Calculated properties

When the COOH adsorbate on a Mo/Si-terminated (110) slab of tetragonal MoSi2 is calculated with optB88-vdW//rev-vdW-DF2 (remark: the same calculation in rev-vdW-DF2 missed its lab check), the formation energy referenced to gas-phase H2O, CH4 and H2 is 1.03 eV.